{"compound": "NiTeS2 (11-20)", "space_group": "R-3m", "system": "5.1 Å slab", "method": "PBEsol", "electronic DOS in a window of about ±0.2 eV centered on the Fermi energy [states/eV per atom]": 0.550}